DFT results

Task: estimate the DFT-r2SCAN result for an O atom (of a hydroxyl; neighbours In at 2.24 Å (which has 6 O), In at 2.39 Å (5 O), In at 2.44 Å (6 O); H at 0.993 Å; 0.99 Å from the defect) at interstitial H (charge -1; as a hydroxyl; nearest metals In at 2.5 Å, In at 2.7 Å, Zn at 2.8 Å, Zn at 2.8 Å and In at 2.9 Å) in amorphous indium gallium zinc oxide with an atomic ratio of In:Ga:Zn = 2:1:1 (remark: not checked against measurements; a learned potential made the glass; the structure isn't a minimum in HSE06; metals trap two of the electrons, and in HSE06 such forms are almost never as stable as charge +1; includes a lasting rearrangement of the glass; without the cell's charged background, about 0.2 eV higher per unit of positive charge; with the core hole its sign may differ).
Answer: initial-state O 1s binding-energy shift (relative to its element's mean in the defect-free film) 0.71 eV and initial-state O 1s binding-energy shift (relative to the same atom without the defect) 0.83 eV

Task: estimate the PBE0-D3(BJ)/SMD//B3LYP-D4 result for the aqueous reaction CH3C(O)OOH + GeHF2(SiH3) → CH3COOH + GeHF2(OSiH3) (undissociated molecules at 1 mol/L in pure water, no explicit solvent) (remark: checked against only a few measurements).
Answer: Gibbs energy of reaction at 25 °C -422.7 kJ/mol

Task: estimate the PBE0-D3(BJ)//ωB97X-D3(BJ) result for the gas-phase association complex of CH3CH2OH and cyclo-(OSiH2OSiH2) preceding formation of CH3CH2OSiH2OSiH2OH (singlet; second reactant: a molecular model of a siloxane ring of two Si; surface modeled: silica) (remark: not checked against measurements).
Answer: enthalpy at 298 K relative to the separated reactants -31.6 kJ/mol

Task: estimate the r²SCAN+rVV10 result for w-AlN:Sc with Sc at 16.7% of cation sites (fully relaxed, single Al40Sc8N48 SQS).
Answer: mean Born effective charge of Al (perpendicular to c) 2.58 e, mean Born effective charge of Al (along c) 2.72 e, mean Born effective charge of Sc (perpendicular to c) 2.96 e, mean Born effective charge of Sc (along c) 3.23 e, mean Born effective charge of N (perpendicular to c) -2.64 e and mean Born effective charge of N (along c) -2.80 e

Task: estimate the LAK on r²SCAN geometries result for bulk GaN (P63mc) in which silicon occupies 6.25% of the gallium positions (impurity density 2.7×10²¹ cm⁻³) (without spin-orbit coupling, periodic arrangement of neutral dopant atoms, undoped bulk r2SCAN cell dimensions) (remark: not checked against measurements).
Answer: band velocity relative to the undoped band's (corrected for the array's band folding, at the Fermi surface) 0.97, spectral weight kept by the unfolded band (at the Fermi surface) 91 %, share of the band on Si (at the Fermi surface) 2.7 % and share of the band on the replaced atom before doping (at the Fermi surface) 2.3 %

Task: estimate the r²SCAN + T-matrix and Boltzmann transport result for Si_Al in AlSb (aluminum antimonide) (F-43m) (defects of charge +1, ignoring scattering from mobile carriers) (remark: this method missed its lab check on dopants that give free carriers; the defect's scattering is probably a little low).
Answer: lattice thermal conductivity at 300 K (1e17 defects/cm³) 62.8 W/(m K), lattice thermal conductivity at 300 K (1e18 defects/cm³) 62.6 W/(m K), lattice thermal conductivity at 300 K (1e19 defects/cm³) 60.5 W/(m K), lattice thermal conductivity at 300 K (1e20 defects/cm³) 48.1 W/(m K) and lattice thermal conductivity at 300 K (1e21 defects/cm³) 26.1 W/(m K)

Task: estimate the DFT-PBEsol result for a rutile TiO2 supercell (16 formula units) containing 1 oxygen vacancy and 2 Al substituting for Ti ((001)-oriented film constrained to the RuO2 lattice, most stable arrangement tested, Cm phase, ideal rutile frame with a ≤ b, single-domain state at fixed strain and 0 K) (remark: the same calculation in r2SCAN+rVV10 missed its lab check; the rutile cell can't hold a distortion that may lower it; a very soft mode makes the permittivity uncertain normal to the film; functionals disagree over twofold along one direction; functionals disagree on whether it's polar; the cell is polar, so this may be a frozen ferroelectric's response; undoped rutile TiO2 comes out much too soft).
Answer: lowest principal static permittivity 68.7, middle principal static permittivity 96.0 and highest principal static permittivity 2730

Task: estimate the DFT-r2SCAN result for N on O's site in amorphous InGaZnO4 of low density (5.24 g/cm³) (at an O site originally bonded to Ga at 1.82 Å, Ga at 1.89 Å, Zn at 2.03 Å) (remark: a learned potential made the glass; not checked against measurements, and a related check on crystals missed; a single hole may be bound too weakly; one site in one model; the holes would rather be in the valence band).
Answer: effective correlation energy U 0.84 eV

Task: estimate the detailed balance with unit sticking on optB88-vdW//rev-vdW-DF2 result for NbF4(ads) on NbSi2(10-12) with Si termination (remark: the same calculation in rev-vdW-DF2 missed its lab check on binding energies; some starts fell apart, so it may be short-lived).
Answer: log10 of the desorption rate constant in s⁻¹ (200 °C) -5.1, log10 of the desorption rate constant in s⁻¹ (300 °C) -1.2 and log10 of the desorption rate constant in s⁻¹ (400 °C) 1.5

Q: What does scalar-relativistic r²SCAN give for an isolated neutral Na–Ar atom pair (lowest state found, V(r)/(Z_1Z_2e²/4πε_0r)) (remark: not checked against measurements)?
A: The screening function (2.6 Å apart) is 0.000210, the screening function (2.8 Å apart) is 0.000141, the screening function (3 Å apart) is 0.000100 and the screening function (3.25 Å apart) is 6.57e-05.

Task: estimate the DFT-r2SCAN result for a single F-for-O substitution in an amorphous oxide with cation composition In:Ga:Zn = 3:1:2 (O site, d(In–O) = 2.09, 2.10, 2.15 Å in the defect-free cell) (remark: a learned potential made the glass; not checked against measurements; one site in one model; in a larger cell the conduction band may take its electrons; includes a lasting rearrangement of the glass).
Answer: transition level below conduction band (+1/-1) -0.75 eV

Q: What does r²SCAN+rVV10 give for BCl3 adsorbed on β-Si3N4(0001) with 6.0 OH and 6.0 NH per nm² (coverage 0.67 per nm², intact) (remark: the surface is metastable, as it has a lower form; a bond of the surface opens)?
A: The shortest bond from adsorbate B to surface O is 1.42 Å, the shortest hydrogen bond (O-H···Cl, from the surface's H to the acceptor) is 2.15 Å and the largest change in B-Cl bond length on adsorption is 0.247 Å.

Task: estimate the scalar-relativistic LDA result for an isolated pair of neutral Rh and Pd atoms (lowest electronic state found, relative to the separate atoms) (remark: not checked against measurements).
Answer: interaction energy (0.35 Å apart) 8216.9 eV, interaction energy (0.4 Å apart) 5623.7 eV, interaction energy (0.45 Å apart) 4005.4 eV, interaction energy (0.5 Å apart) 2950.9 eV, interaction energy (0.6 Å apart) 1680.8 eV and interaction energy (0.7 Å apart) 967.8 eV

Task: estimate the r²SCAN on HSE06 geometries result for Cr_Si in 4H-silicon carbide (4H polytype, charge 0, spin 1, on the quasi-cubic site of Si, about C3v symmetry, nucleus: Si with 4 C at 1.88 to 1.90 Å, 3.12 Å from the atom with the most spin, mean of 3 alike) (remark: the isotropic part lacks core polarization).
Answer: isotropic ²⁹Si hyperfine coupling a -15.1 MHz and axial ²⁹Si hyperfine coupling b (A∥ = a + 2b) -1.15 MHz

Task: estimate the transition-state theory on HSE06-D3(BJ)//r²SCAN+rVV10 result for trimethylaluminium adsorbed on a-HfO2 with a surface OH coverage of 6.7 per nm² (in-plane cell area 1.19 nm², pressure of the gas 10 Pa) (remark: not checked against measurements; one patch of a glass that a learned potential made).
Answer: log10 of the equilibrium fractional coverage by the intact molecule, ignoring reactions (250 °C) 0.0

Task: estimate the r²SCAN-D4//ωB97X-D3(BJ) result for gaseous CO(OH)2 (name: carbonic acid).
Answer: adiabatic ionization energy 10.89 eV

Q: What does r²SCAN ΔSCF on r²SCAN+rVV10 geometries give for the clean Cu2O(111) surface (remark: its lab check passed, but had no case like this; another termination may be more stable; the surface is metastable, as it has a lower form; its calibration, in a metal, may not carry over)?
A: The core-level Cu 2p3/2 binding energy (interior line, about 4 Å deep, from the vacuum level, calibrated to one measured line) is 937.39 eV.

Task: estimate the ωB97X-D3(BJ) result for gaseous Ta(NtBu)Br3⁻ (doublet, anion of: tribromo(tert-butylimido)tantalum).
Answer: Ta-N distance 1.767 Å, shortest Ta-Br distance (center to ligand) 2.517 Å, longest Ta-Br distance (center to ligand) 2.546 Å, smallest Br-Ta-Br angle 92 degrees, largest Br-Ta-Br angle 117 degrees and smallest Br-Ta-N angle 108 degrees

Task: estimate the ωB97M-V/SMD//B3LYP-D4 result for aqueous [PH(O)2-OCH2CH3]⁻ (starting structure, before any attack on the bond at the dash).
Answer: P-O Wiberg bond order (bond to the leaving group) 0.68, intrinsic atomic orbital charge on the central P 1.96 e, intrinsic atomic orbital charge on the leaving O -0.75 e, HOMO energy -10.145 eV and LUMO energy (may be a diffuse state) 1.295 eV

Q: What does PBEsol + non-self-consistent spin-orbit coupling on rescaled r²SCAN geometries give for Ag (silver) (Fm-3m) (remark: not checked against measurements)?
A: The bulk ballistic conductance per area at 300 K (along [100]) is 0.870 ×10¹⁵ S/m².

Task: estimate the optB86b-vdW on r²SCAN geometries result for Ru interstitial migration in Ta (tantalum) (P4_2/mnm) (remark: not checked against measurements).
Answer: solution energy at the highest saddle (against bulk Ru) 3.26 eV

Q: What does r²SCAN-D4//PBE0-D3(BJ) give for the gas-phase reaction AsH2(OEt) → AsH + EtOH (remark: not checked against measurements; the products need a change of spin)?
A: The activation enthalpy at 298 K (one step) is 200.0 kJ/mol.

Task: estimate the DFT-r2SCAN result for a Zn atom (bonded to 4 O; 3.56 Å from the defect) at an O vacancy holding two H (charge 0; as two H on metals; the missing O was bonded to 2 Ga and 1 Zn; nearest metals Ga at 1.9 Å, Ga at 2.0 Å, Zn at 2.2 Å, Ga at 3.1 Å and Ga at 3.2 Å) in amorphous In-Ga-Zn oxide (In:Ga:Zn = 1:3:2) (remark: such values missed their lab check; a learned potential made the glass).
Answer: quadrupole coupling C_Q of ⁶⁷Zn -32.7 MHz and field-gradient asymmetry η 0.53

Q: What does DLPNO-CCSD(T)/CBS//B3LYP-D4 plus ωB97M-V/SMD solvation give for Si(SiH3)F2-SiH3 + HO2⁻ (aqueous Si–Si cleavage, O–O bond retained, Si cluster model) (associative attack at 1 molar etchant, with 3 more water molecules included explicitly) (remark: this method missed its lab check; rough, as its top isn't a saddle)?
A: The Gibbs energy barrier at 25 °C (largest rise from the reactants or any minimum reached first, even off the path) is 65.6 kJ/mol and the log10 of the Eyring rate per bond in s⁻¹ (25 °C, 1 mol/L of etchant) is 1.3.

Q: What does r²SCAN+rVV10 give for atomic O adsorbed on hydroxylated rutile SnO2(110), with 4.7 terminal OH and 4.7 bridging OH per nm² (0.78 adsorbates per nm²) (remark: at best metastable, as a reacted form is lower in r2SCAN+rVV10; a bond of the surface opens)?
A: The shortest bond from adsorbate O to surface Sn is 2.02 Å and the shortest bond from adsorbate O to surface O is 1.45 Å.

Q: What does rev-vdW-DF2 give for NBN adsorbed on Ru(10-15)?
A: The shortest bond from adsorbate N to surface Ru is 1.99 Å, the shortest bond from adsorbate B to surface Ru is 2.21 Å and the N-B bond length within the adsorbate is 1.41 Å.

Q: What does HSE06+rVV10 on r²SCAN+rVV10 geometries give for a single V atom on free-standing monolayer 1H-MoS2 doped with O at both S sites of one column (remark: the same calculation in r2SCAN+rVV10 missed its lab check; a lower state that displaces an atom of the sheet isn't counted)?
A: The binding energy (at its deepest site, against the free atom, positive if bound) is 2.48 eV and the energy relative to an adatom on the pristine sheet (at its deepest site) is -0.47 eV.

Q: What does r²SCAN+SOC + Boltzmann transport with a constant mean free path give for CaPdIn intermetallic (Pnma) (crystal structure from r2SCAN, cell edges b, a, c in order of increasing length) (remark: the same calculation in r2SCAN missed its lab check; a component's sign depends on the scattering that is assumed; so anisotropic that a polycrystal's value can lie far from the mean)?
A: The ordinary weak-field Hall coefficient at 295 K (negative if electron-like) (field along a) is 3.71 ×10⁻¹⁰ m³/C, the ordinary weak-field Hall coefficient at 295 K (negative if electron-like) (field along b) is -0.156 ×10⁻¹⁰ m³/C, the ordinary weak-field Hall coefficient at 295 K (negative if electron-like) (field along c) is 2.59 ×10⁻¹⁰ m³/C and the ordinary weak-field Hall coefficient at 295 K (negative if electron-like) (averaged over directions) is 2.05 ×10⁻¹⁰ m³/C.

Q: What does rev-vdW-DF2 give for the dissociation step *Mo(CH3)F4 → *MoF4 + *CH3 on the (110) facet of Mo?
A: The Mo-C distance in the transition state (breaking bond) is 2.27 Å, the magnitude of the transition state's imaginary frequency (rigid slab) is 130 cm-1, the net Bader charge on the adsorbate in the transition state is -1.65 e and the zero-point correction to the forward barrier is -0.05 eV.

Task: estimate the ωB97M-V/C-PCM//B3LYP-D4 result for the aqueous cleavage of the Sn-O bond of Sn(OH)3-OZn(OH)(H2O)2 (a cluster model of an oxide of In, Ga, Zn or Sn, such as IGZO or ITO) by oxalic acid (3 further explicit waters, etchant at 1 mol/L) (remark: this method missed its lab check; includes the metal's uptake of water; the metal may hold too few waters; forms with a further bridge, which can be much lower, were left out).
Answer: Gibbs energy of the reactant complex relative to the separated reactants (25 °C) -36.3 kJ/mol and Gibbs energy of the product complex relative to the separated reactants (25 °C) -146.7 kJ/mol

Q: What does transition-state theory on optB88-vdW//r²SCAN+rVV10 (no better than guessing on published processes) give for the initial uptake of MoCl5 after the inhibitor 1,3-dimethylimidazol-2-ylidene (100 Pa; a layer with a one-molecule gap in each cell wherever it stays) on clean W(110) vs. a-Si3N4, σ(NH2) = 4.3 nm⁻², σ(NH) = 4.3 nm⁻² (P_prec = 10 Pa) (remark: r2SCAN+rVV10 missed its lab check on sticking probabilities; first steps on ideal surfaces, not a film's selectivity; one patch of a glass that a learned potential made; the slab has a lower form; this approach missed its lab check on selectivity; uptake on Si3N4 may be too high; uptake on W(110) may be too high)?
A: The log10 of the uptake rate on W(110) over that on Si3N4 (250 °C) is 0.0, the log10 of the uptake rate on W(110) over that on Si3N4 (400 °C) is 0.0 and the log10 of the uptake rate on W(110) over that on Si3N4 (550 °C) is 0.4.

Q: What does r²SCAN+rVV10 give for one Li atom on free-standing pristine graphene, at 6% biaxial tension (remark: this method missed its lab check)?
A: The binding energy (at its deepest site, against the free atom, positive if bound) is 1.93 eV, the energy relative to the free atom (at the transition state for passing through) is 3.14 eV, the energy relative to bulk Li (at its deepest site) is -0.31 eV and the energy relative to bulk Li (at the transition state for passing through) is 4.76 eV.